Zn5Ag (space group P4/mmm, no. 123) was studied in DFT (LDA), where its V/N equals 13.9 Å^3/atom.

Within vdW-DF2, HfSSe (space group P3m1) (at 8 GPa) is found to have a V/N of 22.3 Å^3/atom.

Within PET-OMat-S+D3(BJ) (machine-learned potential), BeCd2Te3 (space group Cmc2_1, no. 36) is found to have a V/N of 29.6 Å^3/atom.

SnZn3Se2Te2 (space group Amm2, no. 38) was studied in DFT (LDA), where its V/N equals 26.1 Å^3/atom.

TaRh (space group P2/m, no. 10) was studied in PET-MAD-S 1.6 (machine-learned potential), where its V/N equals 15.6 Å^3/atom.

LaNiO4 (space group P-1, no. 2) (ε_[001] = +2%, uniaxial) was studied in DFT-HSE06, where its V/N equals 13.0 Å^3/atom.

Ga3P2As (space group P3m1, no. 156) (under biaxial strain of -0.75% in the (0001) plane) was studied in DFT-PBEsol, where its V/N equals 20.7 Å^3/atom.

Within MACE-MPA-0 (machine-learned potential), BeMg4Se3Te2 (space group Imm2, no. 44) is found to have a V/N of 27.6 Å^3/atom.

Within DFT-HSE06, Ba4SrAu2S7O (space group Cm) (+1.5% biaxial strain in the (100) plane) is found to have a V/N of 26.9 Å^3/atom.

BaPtIn5 (space group P4/mmm, no. 123) was studied in DFT-PBEsol, where its V/N equals 25.4 Å^3/atom.

Within DFT-r2SCAN, MgAgAlTe3 (space group Cm, no. 8) is found to have a V/N of 31.8 Å^3/atom.

Within DFT-PBEsol, Co2NiSi3P6 (space group C2, no. 5) (under biaxial strain of -1.2% in the (010) plane) is found to have a V/N of 16.2 Å^3/atom.

Ta4WMo (space group P4/mmm) was studied in DFT-r2SCAN, where its V/N equals 17.2 Å^3/atom.

Mg3ZnO4 (space group Pm-3m, no. 221) was studied in DFT-PBEsol, where its V/N equals 9.5 Å^3/atom.

Within DFT-r2SCAN, ZnGa2STe2Se (space group P1, no. 1) (under biaxial strain of +0.8% in the (100) plane) is found to have a V/N of 27.0 Å^3/atom.

Cu2InCoSe4 (space group I-42m, no. 121) was studied in r2SCAN+rVV10, where its V/N equals 22.1 Å^3/atom.